DFT results

crystal  space group  method  result
NbIr4Al  F-43m  r2SCAN meta-GGA  electronic DOS in a window of about ±0.2 eV centered on the Fermi energy 0.865 states/eV per atom
CoNi2Sn  P4/mmm  DFT (PBEsol)  electronic DOS in a window of about ±0.2 eV centered on the Fermi energy 1.018 states/eV per atom; mean magnitude of the group velocity on the Fermi surface 1.715 10⁵ m/s; electron spin polarization in an energy window around EF -66.92 %; largest atomic spin magnetic moment 0.772 μ_B